First-principles data

We ran rev-vdW-DF2//r2SCAN+rVV10 on the reaction Mo(NtBu)2(NMe2)2 → Mo(NtBu)(NMe2)2* + NtBu* (Mo(NtBu)2(NMe2)2 = bis(tert-butylimido)bis(dimethylamido)molybdenum) at a full inhibitor layer of trimethoxy(propyl)silane (bound by Si(nPr)(OMe)3 → SiC5H13O2* + CH2O* + ½ H2; 2.0 per nm²), less one molecule per cell, on clean tungsten (110) surface (1.48 nm² cell) (remark: not checked against measurements; a higher saddle may lie on the way; the reference layer relaxed to a lower form) and found that its transition-state energy (relative to the separated reactants) is 0.35 eV, its activation barrier (from the adsorbed state) is 1.70 eV and its shift of the transition-state energy by the inhibitor (inhibited less uninhibited surface, each at its best site) is 4.80 eV.

When the reaction O-H* + MoO2Cl2 → O-MoO2Cl* + HCl at a full inhibitor layer of methanesulfonic acid (bound by MeSO3H + OH* → CH3SO3* + H2O; 3.6 per nm²), less one molecule per cell, on OH-terminated amorphous Al2O3 (7.2 OH nm⁻²) (1.11 nm² cell) is calculated with HSE06-D3(BJ)//r2SCAN+rVV10 (remark: not checked against measurements; one patch of a glass that a learned potential made; the slab has a lower form), the transition-state energy (relative to the separated reactants) is -0.12 eV, the activation barrier (from the adsorbed state) is 1.23 eV and the reaction energy (from the separated reactants to the separated products) is -0.32 eV.

When the reaction aniline → NHPh* + H* (by N-H scission) on hydroxylated monoclinic HfO2(-111), with 2.3 terminal OH and 2.3 bridging OH per nm² (1.31 nm² cell) is calculated with rev-vdW-DF2//r2SCAN+rVV10 (remark: r2SCAN+rVV10 missed its lab check on barriers; the reference surface relaxed to a lower form; the surface rearranged as it relaxed), the transition-state energy (relative to the separated reactants) is -0.59 eV.

We ran r2SCAN+rVV10 on the reaction O-H* + Ru(EtCp)2 → O-Ru(EtCp)* + EtCpH (Ru(EtCp)2 = bis(ethylcyclopentadienyl)ruthenium) at a full inhibitor layer of bis(dimethylamino)dimethylsilane (bound by SiMe2(NMe2)2 + H* → SiC4H12N* + C2H7N; 0.7 per nm²) on methyl-terminated amorphous SiO2 with residual OH (2.8 Si-CH3 and 1.4 OH per nm²), a model of SiOCH (1.45 nm² cell) (remark: not checked against measurements; an unconfirmed saddle; one patch of a glass that a learned potential made; the slab may have a lower form) and found that its transition-state energy (relative to the separated reactants) is 1.71 eV, its activation barrier (from the adsorbed state) is 2.47 eV and its shift of the transition-state energy by the inhibitor (inhibited less uninhibited surface, each at its best site) is 0.52 eV.

We ran optB88-vdW//r2SCAN+rVV10 on the reaction N-H* + TiCl4 → N-TiCl3* + HCl at a full inhibitor layer of acetic acid (bound by AcOH + NH2* → C2H3O2* + NH3; 4.3 per nm²), less one molecule per cell, on amorphous Si3N4 surface with 4.3 NH2 nm⁻² and 4.3 NH nm⁻² (1.16 nm² cell) (remark: not checked against measurements; its edge-sharing tetrahedra may be unusually reactive; one patch of a glass that a learned potential made; the slab has a lower form) and found that its transition-state energy (relative to the separated reactants) is -0.13 eV, its activation barrier (from the adsorbed state) is 1.27 eV, its reaction energy (from the separated reactants to the adsorbed products) is -0.39 eV and its reaction energy (from the separated reactants to the separated products) is -0.37 eV.

When the reaction Si-O + H2O → Si-OH + H-O of one molecule with one Si-O bond in amorphous Si4O5N2 network (mean over 3 typical bonds) is calculated with r2SCAN on r2SCAN+rVV10 geometries (remark: barely checked against measurements; a learned potential made the glass; probably about 0.2 eV too low, to judge by coupled cluster on molecules; at some sites the attacked bond doesn't fully break; at some sites a higher saddle may lie on the way), the transition-state energy (relative to the free gas and the empty glass) is 1.81 eV and the activation barrier (from the molecule's lowest state beside the bond) is 1.99 eV.

We ran optB88-vdW//r2SCAN+rVV10 on the reaction [C4H7O]* + Ru(tmm)(CO)3 → [C4H7O]Ru(tmm)(CO)2* + CO (Ru(tmm)(CO)3 = tricarbonyl(trimethylenemethane)ruthenium) at a full inhibitor layer of butanal (bound by butanal → C4H7O* + ½ H2; 5.9 per nm²) on clean molybdenum (110) surface (1.54 nm² cell) (remark: not checked against measurements; a structure isn't fully relaxed; from a constrained structure, not a true saddle) and found that its transition-state energy (relative to the separated reactants) is 4.45 eV and its activation barrier (from the adsorbed state) is 5.03 eV.

We ran r2SCAN+rVV10 on the reaction Ru(tmm)(CO)3 → Ru(tmm)(CO)2* + CO* (Ru(tmm)(CO)3 = tricarbonyl(trimethylenemethane)ruthenium) at a full inhibitor layer of C6H6 (bound by C6H6 → C6H6*; 2.5 per nm²), less one molecule per cell, on clean ruthenium (0001) surface (1.57 nm² cell) (remark: not checked against measurements) and found that its transition-state energy (relative to the separated reactants) is -3.96 eV, its activation barrier (from the adsorbed state) is 0.05 eV, its shift of the transition-state energy by the inhibitor (inhibited less uninhibited surface, each at its best site) is -0.02 eV and its reaction energy (from the separated reactants to the adsorbed products) is -4.35 eV.

When the reaction [C5H7O2]* + Mo(C6H6)2 → [C5H7O2]Mo(C6H6)* + C6H6 at a full inhibitor layer of acetylacetone (enol) (bound by Hacac → C5H7O2* + ½ H2; 3.4 per nm²) on bare TiN(100) (1.78 nm² cell) is calculated with rev-vdW-DF2//r2SCAN+rVV10 (remark: not checked against measurements; a higher saddle may lie on the way; a spectator ligand has slipped on or left its metal; a structure isn't fully relaxed; an unconfirmed saddle), the transition-state energy (relative to the separated reactants) is 3.61 eV.

When the reaction HfCp(NMe2)3 → C11H22HfN3* + H* (by C-H scission; HfCp(NMe2)3 = (cyclopentadienyl)tris(dimethylamido)hafnium) at a full inhibitor layer of CF3COOH (bound by CF3COOH → C2O2F3* + ½ H2; 6.1 per nm²) on clean copper (111) surface (1.48 nm² cell) is calculated with rev-vdW-DF2//r2SCAN+rVV10 (remark: not checked against measurements; a higher saddle may lie on the way; a surface atom is drawn up, over an unknown barrier; an unconfirmed saddle; the inhibitors move aside, over an unknown barrier), the transition-state energy (relative to the separated reactants) is 1.73 eV and the shift of the transition-state energy by the inhibitor (inhibited less uninhibited surface, each at its best site) is 2.07 eV.